Computed values

P-3m1 SrMg2N2(10-11) on I-42d SiO2(110) by r²SCAN+rVV10 with HSE06 band edges => valence band offset E_v(film) − E_v(substrate) 3.81 eV, conduction band offset E_c(film) − E_c(substrate) -1.07 eV
tetragonal copper gallium sulfide (110) on a cubic zinc sulfide (110) substrate by hybrid DFT (HSE06) => valence band offset E_v(film) − E_v(substrate) 0.96 eV
titanium dioxide (100) (P4_2/mnm) on a cubic rubidium chloride (100) substrate by r²SCAN+rVV10 with HSE06 band edges => valence band offset E_v(film) − E_v(substrate) -0.48 eV, conduction band offset E_c(film) − E_c(substrate) -3.40 eV
triclinic In4Sn3O12(001) on an indium monoselenide (0001) (P6_3/mmc) substrate by r²SCAN+rVV10 with HSE06 band edges => valence band offset E_v(film) − E_v(substrate) -2.09 eV, conduction band offset E_c(film) − E_c(substrate) -0.44 eV
orthorhombic Ag2GeS3(100) on a tetragonal barium trisulfide (100) substrate by r²SCAN+rVV10 with HSE06 band edges => valence band offset E_v(film) − E_v(substrate) 0.17 eV, conduction band offset E_c(film) − E_c(substrate) -0.66 eV
tetragonal rubidium azide (001) on an orthorhombic barium titanate (100) substrate by r²SCAN+rVV10 with HSE06 band edges => valence band offset E_v(film) − E_v(substrate) 1.00 eV, conduction band offset E_c(film) − E_c(substrate) 3.05 eV
P-3m1 Ge2Sb2Te5(0001) on P63mc CdS(0001)A by r²SCAN+rVV10 with HSE06 band edges => valence band offset E_v(film) − E_v(substrate) 0.97 eV, conduction band offset E_c(film) − E_c(substrate) -0.89 eV
cubic barium zirconate (100) on a hexagonal molybdenum diselenide (0001) substrate by r²SCAN+rVV10 with HSE06 band edges => valence band offset E_v(film) − E_v(substrate) -0.94 eV, conduction band offset E_c(film) − E_c(substrate) 2.34 eV
cubic germanium telluride (100) on a hexagonal molybdenum ditelluride (0001) substrate by r²SCAN+rVV10 with HSE06 band edges => valence band offset E_v(film) − E_v(substrate) 0.77 eV, conduction band offset E_c(film) − E_c(substrate) -0.15 eV
tetragonal silver indium selenide (110) on a cubic sodium selenide (110) substrate by r²SCAN+rVV10 with HSE06 band edges => valence band offset E_v(film) − E_v(substrate) 0.66 eV, conduction band offset E_c(film) − E_c(substrate) -1.41 eV
tetragonal copper gallium telluride (110) on a tetragonal cadmium tin phosphide (110) substrate by r²SCAN+rVV10 with HSE06 band edges (remark: not checked against measurements) => valence band offset E_v(film) − E_v(substrate) 0.52 eV, conduction band offset E_c(film) − E_c(substrate) 0.52 eV
cubic cadmium selenide (110) on a tetragonal AlInAs2(112) [zincblende (110)] substrate, coincidence cell 2 by r²SCAN+rVV10 with dielectric-dependent hybrid r²SCAN band edges (remark: not checked against measurements) => valence band offset E_v(film) − E_v(substrate) -0.94 eV, conduction band offset E_c(film) − E_c(substrate) -0.77 eV